HSE06 run on TlTmS2 (10-110) surface (space group R-3m), top layer S, then TlTm, from the bulk band edges (remark: 4f levels left out) finished: electron affinity χ = 3.06 eV
HSE06 run on CrP4 (space group C2/c), (13-1) surface, ending in P over 2 P, from the bulk band edges finished: electron affinity χ = 4.36 eV
r²SCAN run on Sr2NdBiO6 (space group P21/c), (010) surface, ending in O over O and SrO, from the bulk band edges (remark: 4f levels left out) finished: electron affinity χ = 3.68 eV
HSE06 run on Sr2Zn2As3 (space group C2/m), (111) surface, ending in Sr over Zn, from the bulk band edges finished: electron affinity χ = 2.39 eV
r²SCAN+rVV10 run on AsS2 (010) surface (space group P-1), top layer S, then S and As, from the bulk band edges finished: electron affinity χ = 4.07 eV
HSE06 run on CuBS2 (110) surface (space group I-42d), top layer S, then CuB, from the bulk band edges finished: electron affinity χ = 3.15 eV
HSE06 run on Ba3Si2As4 (001) surface (space group C2/c), top layer Si, then As, from the bulk band edges finished: electron affinity χ = 2.74 eV
r²SCAN+U run on Mn2TiO4 (space group P4322), (100) surface, ending in half a plane of O over Mn3Ti, from the bulk band edges finished: electron affinity χ = 3.39 eV
HSE06 run on wurtzite magnesium selenide (11-20) surface (space group P63mc), top layer MgSe, then MgSe, from the bulk band edges finished: electron affinity χ = 3.17 eV
r²SCAN+U run on Fe2ScF9 (0001) surface (space group P-3m1), top layer a half-occupied layer of F, then Fe, from the bulk band edges finished: electron affinity χ = 6.94 eV
r²SCAN run on scheelite-type HfSiO4 (space group I41/a), (101) surface, ending in HfO over O, from the bulk band edges finished: electron affinity χ = 1.17 eV
HSE06 run on Ba3Zr2O7 (space group I4/mmm), (112) surface, ending in Ba (out of BaO) over O (out of BaO) and 2 O, from the bulk band edges finished: electron affinity χ = 0.21 eV